Formula	Symmetry	Method	Calculated band-gap energy [eV]	expt.
hafnium(IV) oxide	Pnma	revTPSS	4.9	HfO2 (monoclinic, P21/c): band gap = 5.7 eV